DFT results

[DFT (PBE)] NaSr2Ta3O10 [P4/mmm], on the lattice of NaCa2Ta3O10: calculated band gap Eg = 2.17 eV
[PET-OMAD-S (machine-learned potential)] F2STi [P4/mmm, tetragonal]: volume = 17.4 A^3/atom
[DFT (PBE)] marcasite FeS2 [Pnnm, orthorhombic], uniaxial ε_[001] = +1.6%, ε⊥ = 0 (remark: doubtful): mh* (harmonic average over directions) = 1.560 mₑ
[PET-MAD-S 1.6 (machine-learned potential)] H3Na2 [R-3c, rhombohedral]: formation energy per atom = 0.30 eV atom⁻¹
[PET-OMat-S (machine-learned potential)] Co11Ti5 [P4mm, tetragonal], under biaxial strain of +1.6% in the (100) plane: E(ε) − E(0) = 3.262 meV/atom, mean biaxial stress (tension positive) = 2.698 GPa
[PBE+D3(BJ)] ε-InSe [P-6m2, hexagonal], under biaxial strain of +1.5% in the (0001) plane: E(ε) − E(0) = 2.598 meV/atom, mean biaxial stress (tension positive) = 1.081 GPa
[DFT (PBEsol)] ordered Zr0.5Ti0.5Mo2N3 [P-3m1, trigonal], under biaxial strain of +2.25% in the (0001) plane: (0001) out-of-plane strain = -1.191 %
[PET-OMat-S (machine-learned potential)] CaCd4Sb4Ti [P2/m, monoclinic], [010] axis strained uniaxially by +1.2%: volume = 27.6 A^3/atom